Computed values

Within PET-MAD-S 1.6 (machine-learned potential), C3GeZr4 (space group P-43m, cubic) is found to have a polycrystalline shear modulus in the Voigt-Reuss-Hill approximation of 39.07 GPa, a Young's modulus (Voigt–Reuss–Hill average) of 106.6 GPa, a stiffness matrix element C11 of 181.5 GPa, a stiffness matrix element C12 of 105.4 GPa, a stiffness matrix element C44 of 39.76 GPa and a highest Γ-point phonon frequency of the simulation cell of 608.6 cm⁻¹.
Within PBEsol, SnPb2Si3Ge6 (space group P31m) is found to have a polycrystalline shear modulus in the Voigt-Reuss-Hill approximation of 31.12 GPa, a Young's modulus (Voigt–Reuss–Hill average) of 79.11 GPa, a stiffness matrix element C11 of 98.68 GPa, a stiffness matrix element C12 of 43.51 GPa, a stiffness matrix element C13 of 26.37 GPa and a stiffness matrix element C33 of 129.4 GPa.
Within PET-OMat-S (machine-learned potential), GaIn2N3 (space group Cm, monoclinic) is found to have a polycrystalline shear modulus in the Voigt-Reuss-Hill approximation of 67.33 GPa, a Young's modulus (Voigt–Reuss–Hill average) of 172.7 GPa, a VRH Poisson's ratio of 0.282, a calculated Vickers hardness (empirical relation) of 10.17 GPa, a polycrystalline longitudinal sound velocity of 5.843 km/s and an aggregate shear-wave velocity VS of 3.219 km/s.
Within PET-OMAD-S (machine-learned potential), ordered CuSe1.5S0.5 (space group Pm, monoclinic) is found to have a polycrystalline shear modulus in the Voigt-Reuss-Hill approximation of 22.95 GPa, a Young's modulus (Voigt–Reuss–Hill average) of 62.79 GPa, a highest Γ-point phonon frequency of the simulation cell of 355.3 cm⁻¹ and a mixing energy relative to CuS2 and CuSe2 in the Pnnm structure of 14.09 meV atom⁻¹.
Within PET-OMat-S (machine-learned potential), WMoGe2Si2 (space group Amm2) is found to have a polycrystalline shear modulus in the Voigt-Reuss-Hill approximation of 137.3 GPa and a Young's modulus (Voigt–Reuss–Hill average) of 328.6 GPa.
Within PET-MAD-S 1.6 (machine-learned potential), CuIMgP (space group Pmm2, orthorhombic) is found to have a polycrystalline shear modulus in the Voigt-Reuss-Hill approximation of 13.15 GPa, a Young's modulus (Voigt–Reuss–Hill average) of 35.46 GPa and a VRH Poisson's ratio of 0.349.
AuCu2Sc3Si3 (space group Amm2, orthorhombic) was studied in PET-OMAD-S (machine-learned potential), where its polycrystalline shear modulus in the Voigt-Reuss-Hill approximation equals 74.93 GPa, its Young's modulus (Voigt–Reuss–Hill average) equals 185.0 GPa, its highest Γ-point phonon frequency of the simulation cell equals 359.0 cm⁻¹, its mixing energy relative to ScCuSi and ScAuSi in the P31m structure equals -7.266 meV atom⁻¹, its VRH Poisson's ratio equals 0.235 and its polycrystalline longitudinal sound velocity equals 5.815 km/s.
When KMnF3 (Pm-3m) is measured, the shear modulus is 30.96 GPa (cubic perovskite, 298 K, Hill average of single-crystal elastic constants, ultrasonic pulse), the C11 is 114.6 GPa (perovskite, single crystal, 298 K, Brillouin light scattering), the C12 is 40.5 GPa (cubic, single crystal, Brillouin scattering), the C44 is 25.6 GPa (perovskite, single crystal, 298 K, Brillouin light scattering) and the Poisson's ratio is 0.294 (perovskite, single crystal, 298 K, Hill average of single-crystal constants, ultrasonic pulse). cubic perovskite potassium manganese trifluoride was studied in PET-OMat-S+D3(BJ) (machine-learned potential), where its polycrystalline shear modulus in the Voigt-Reuss-Hill approximation equals 29.53 GPa, its Young's modulus (Voigt–Reuss–Hill average) equals 76.89 GPa, its stiffness matrix element C11 equals 119.8 GPa, its stiffness matrix element C12 equals 37.10 GPa, its stiffness matrix element C44 equals 23.50 GPa and its VRH Poisson's ratio equals 0.302.
Al2As4Ga4PSb (space group C2, monoclinic) was studied in MACE-MPA-0 (machine-learned potential), where its polycrystalline shear modulus in the Voigt-Reuss-Hill approximation equals 33.19 GPa, its Young's modulus (Voigt–Reuss–Hill average) equals 85.42 GPa, its highest Γ-point phonon frequency of the simulation cell equals 378.8 cm⁻¹ and its mixing energy relative to Ga2AlPAs2 and Ga2AlSbAs2 in the C2 structure equals 1.538 meV atom⁻¹.
Nb2AsP (space group Pmm2) was studied in PET-OMAD-S (machine-learned potential), where its polycrystalline shear modulus in the Voigt-Reuss-Hill approximation equals 83.85 GPa, its Young's modulus (Voigt–Reuss–Hill average) equals 215.4 GPa, its VRH Poisson's ratio equals 0.284, its polycrystalline longitudinal sound velocity equals 6.138 km/s, its aggregate shear-wave velocity VS equals 3.369 km/s and its Debye temperature ΘD from the average sound velocity equals 440.2 K.
Measurements on CdSe (F-43m) find a Young's modulus of 53 GPa (film, on GaSb (211)B substrate, nanoindentation). Measurements on CdSe (P63mc) find a shear modulus of 15.3 GPa. zincblende cadmium selenide was studied in Stillinger-Weber (force field), where its polycrystalline shear modulus in the Voigt-Reuss-Hill approximation equals 31.25 GPa, its Young's modulus (Voigt–Reuss–Hill average) equals 78.48 GPa, its stiffness matrix element C11 equals 87.50 GPa, its stiffness matrix element C12 equals 36.53 GPa and its stiffness matrix element C44 equals 35.82 GPa.
As measured, LiNbO3 (R3c) has a shear modulus of 66.86 GPa (trigonal, single crystal, 298 K, Hill average of single-crystal constants, adiabatic, ultrasonic pulse), a Young's modulus of 170 GPa, a C11 of 202 GPa (single crystal, 298 K), a C12 of 55.6 GPa (single crystal, congruent composition), a C13 of 75 GPa (single crystal, constant field) and a C33 of 245 GPa (trigonal, single crystal, 298 K). rhombohedral LN (space group R3c, rhombohedral) was studied in PBE, where its polycrystalline shear modulus in the Voigt-Reuss-Hill approximation equals 54.89 GPa, its Young's modulus (Voigt–Reuss–Hill average) equals 139.9 GPa, its stiffness matrix element C11 equals 182.6 GPa, its stiffness matrix element C12 equals 58.13 GPa, its stiffness matrix element C13 equals 58.82 GPa and its stiffness matrix element C33 equals 214.0 GPa.
Ge2O6Ti (space group C2, monoclinic) was studied in rigid-ion Morse (force field), where its polycrystalline shear modulus in the Voigt-Reuss-Hill approximation equals 19.31 GPa, its Young's modulus (Voigt–Reuss–Hill average) equals 26.53 GPa, its highest Γ-point phonon frequency of the simulation cell equals 1035 cm⁻¹, its mixing energy relative to GeO2 and TiO2 in the P3121 structure equals 1.123 meV atom⁻¹, its VRH Poisson's ratio equals -0.313 and its polycrystalline longitudinal sound velocity equals 3.209 km/s.
rocksalt indium monoselenide (space group Fm-3m, cubic) was studied in PET-MAD-S 1.6 (machine-learned potential), where its polycrystalline shear modulus in the Voigt-Reuss-Hill approximation equals 21.88 GPa, its Young's modulus (Voigt–Reuss–Hill average) equals 57.57 GPa, its stiffness matrix element C11 equals 86.74 GPa, its stiffness matrix element C12 equals 34.55 GPa, its stiffness matrix element C44 equals 19.45 GPa and its VRH Poisson's ratio equals 0.315.
Within MACE-MPA-0 (machine-learned potential), BaGeLi2Se4 (space group I-42m, tetragonal) is found to have a polycrystalline shear modulus in the Voigt-Reuss-Hill approximation of 16.61 GPa, a Young's modulus (Voigt–Reuss–Hill average) of 42.50 GPa, a highest Γ-point phonon frequency of the simulation cell of 292.4 cm⁻¹, a VRH Poisson's ratio of 0.279, a polycrystalline longitudinal sound velocity of 3.570 km/s and an aggregate shear-wave velocity VS of 1.976 km/s.
Ni3Pd (space group P4/mmm, tetragonal) was studied in EAM (force field), where its polycrystalline shear modulus in the Voigt-Reuss-Hill approximation equals 60.68 GPa, its Young's modulus (Voigt–Reuss–Hill average) equals 161.2 GPa, its stiffness matrix element C11 equals 259.7 GPa, its stiffness matrix element C12 equals 81.53 GPa, its stiffness matrix element C13 equals 134.3 GPa and its stiffness matrix element C33 equals 188.2 GPa.
TaW6 (space group Fmmm, orthorhombic) was studied in SevenNet-0 (machine-learned potential), where its polycrystalline shear modulus in the Voigt-Reuss-Hill approximation equals 31.98 GPa, its Young's modulus (Voigt–Reuss–Hill average) equals 92.34 GPa, its VRH Poisson's ratio equals 0.444, its polycrystalline longitudinal sound velocity equals 4.136 km/s, its aggregate shear-wave velocity VS equals 1.316 km/s and its Debye temperature ΘD from the average sound velocity equals 175.2 K.
Within MACE-MPA-0 (machine-learned potential), NiSi4Ti (space group P4/mmm, tetragonal) is found to have a polycrystalline shear modulus in the Voigt-Reuss-Hill approximation of 71.28 GPa, a Young's modulus (Voigt–Reuss–Hill average) of 181.9 GPa, a stiffness matrix element C11 of 214.3 GPa, a stiffness matrix element C12 of 75.09 GPa, a stiffness matrix element C13 of 107.1 GPa and a stiffness matrix element C33 of 212.2 GPa.
Within PET-OMat-S (machine-learned potential), NbScSi4 (space group F222, orthorhombic) is found to have a polycrystalline shear modulus in the Voigt-Reuss-Hill approximation of 90.09 GPa and a Young's modulus (Voigt–Reuss–Hill average) of 219.2 GPa.
ordered Si1.5Ge0.5C (space group Imm2, orthorhombic) was studied in SevenNet-l3i5 (machine-learned potential), where its polycrystalline shear modulus in the Voigt-Reuss-Hill approximation equals 71.64 GPa, its Young's modulus (Voigt–Reuss–Hill average) equals 178.8 GPa, its VRH Poisson's ratio equals 0.248, its calculated Vickers hardness (empirical relation) equals 10.82 GPa, its polycrystalline longitudinal sound velocity equals 7.637 km/s and its aggregate shear-wave velocity VS equals 4.420 km/s.
Sc4InB2N7 (space group Cm) was studied in PET-OMAD-S (machine-learned potential), where its polycrystalline shear modulus in the Voigt-Reuss-Hill approximation equals 68.93 GPa, its Young's modulus (Voigt–Reuss–Hill average) equals 176.6 GPa and its highest Γ-point phonon frequency of the simulation cell equals 1344 cm⁻¹.
Within PET-OMAD-S (machine-learned potential), Al3AsPSb (space group Cm, monoclinic) is found to have a polycrystalline shear modulus in the Voigt-Reuss-Hill approximation of 33.51 GPa, a Young's modulus (Voigt–Reuss–Hill average) of 85.74 GPa, a highest Γ-point phonon frequency of the simulation cell of 411.1 cm⁻¹, a mixing energy relative to Al3PAs2 and Al3PSb2 in the Cm structure of 17.18 meV atom⁻¹, a VRH Poisson's ratio of 0.279 and a calculated Vickers hardness (empirical relation) of 5.060 GPa.
Zn3SnTe4 (space group Pm-3m) was studied in PET-MAD-S 1.6 (machine-learned potential), where its polycrystalline shear modulus in the Voigt-Reuss-Hill approximation equals 32.48 GPa, its Young's modulus (Voigt–Reuss–Hill average) equals 81.32 GPa, its highest Γ-point phonon frequency of the simulation cell equals 137.5 cm⁻¹, its VRH Poisson's ratio equals 0.252, its polycrystalline longitudinal sound velocity equals 3.832 km/s and its aggregate shear-wave velocity VS equals 2.206 km/s.
Within PET-MAD-S 1.6 (machine-learned potential), CaCdF4 (space group Pmmn) is found to have a polycrystalline shear modulus in the Voigt-Reuss-Hill approximation of 32.98 GPa, a Young's modulus (Voigt–Reuss–Hill average) of 88.90 GPa, a VRH Poisson's ratio of 0.348, a polycrystalline longitudinal sound velocity of 5.434 km/s, an aggregate shear-wave velocity VS of 2.626 km/s and a Debye temperature ΘD from the average sound velocity of 371.6 K.
AlInGa4As6 (space group C222) was studied in PET-MAD-S 1.6 (machine-learned potential), where its polycrystalline shear modulus in the Voigt-Reuss-Hill approximation equals 37.29 GPa, its Young's modulus (Voigt–Reuss–Hill average) equals 93.30 GPa, its highest Γ-point phonon frequency of the simulation cell equals 358.3 cm⁻¹, its mixing energy relative to InGa2As3 and AlGa2As3 in the I-4m2 structure equals 1.468 meV atom⁻¹, its VRH Poisson's ratio equals 0.251 and its calculated Vickers hardness (empirical relation) equals 5.631 GPa.
Within PBE, LiN2NaO6 (space group R-3, rhombohedral) is found to have a polycrystalline shear modulus in the Voigt-Reuss-Hill approximation of 17.42 GPa, a Young's modulus (Voigt–Reuss–Hill average) of 44.25 GPa, a highest Γ-point phonon frequency of the simulation cell of 1365 cm⁻¹, a mixing energy relative to NaNO3 and LiNO3 in the R-3c structure of 0.933 meV atom⁻¹, a VRH Poisson's ratio of 0.270 and a polycrystalline longitudinal sound velocity of 4.977 km/s.
Within optB88-vdW, CdPSe3 (space group R-3) is found to have a polycrystalline shear modulus in the Voigt-Reuss-Hill approximation of 16.31 GPa, a Young's modulus (Voigt–Reuss–Hill average) of 41.96 GPa, a stiffness matrix element C11 of 79.35 GPa, a stiffness matrix element C12 of 29.94 GPa, a stiffness matrix element C13 of 15.83 GPa and a stiffness matrix element C33 of 37.84 GPa.
Within PET-OMat-S (machine-learned potential), C2SiTi (space group P3m1, trigonal) is found to have a polycrystalline shear modulus in the Voigt-Reuss-Hill approximation of 78.08 GPa, a Young's modulus (Voigt–Reuss–Hill average) of 203.8 GPa, a stiffness matrix element C11 of 313.7 GPa, a stiffness matrix element C12 of 103.4 GPa, a stiffness matrix element C13 of 99.47 GPa and a stiffness matrix element C33 of 334.5 GPa.
LaO7ScSi2 (space group C2, monoclinic) was studied in PBE, where its polycrystalline shear modulus in the Voigt-Reuss-Hill approximation equals 55.49 GPa, its Young's modulus (Voigt–Reuss–Hill average) equals 146.0 GPa and its VRH Poisson's ratio equals 0.316.
Within PET-MAD-S 1.6 (machine-learned potential), ordered GeS0.2Te0.8 (space group Cm, monoclinic) is found to have a polycrystalline shear modulus in the Voigt-Reuss-Hill approximation of 21.42 GPa, a Young's modulus (Voigt–Reuss–Hill average) of 51.89 GPa, a VRH Poisson's ratio of 0.212, a polycrystalline longitudinal sound velocity of 3.224 km/s, an aggregate shear-wave velocity VS of 1.950 km/s and a Debye temperature ΘD from the average sound velocity of 214.7 K.
Within PET-MAD-S 1.6+D3(BJ) (machine-learned potential), calcium hafnium sulfide (space group R32, rhombohedral) is found to have a polycrystalline shear modulus in the Voigt-Reuss-Hill approximation of 32.16 GPa, a Young's modulus (Voigt–Reuss–Hill average) of 84.61 GPa, a stiffness matrix element C11 of 112.3 GPa, a stiffness matrix element C12 of 59.45 GPa, a stiffness matrix element C13 of 56.53 GPa and a stiffness matrix element C33 of 118.9 GPa.
Within PET-MAD-S 1.6 (machine-learned potential), PtPdGeSi (space group Pmn21) is found to have a polycrystalline shear modulus in the Voigt-Reuss-Hill approximation of 62.59 GPa and a Young's modulus (Voigt–Reuss–Hill average) of 164.7 GPa.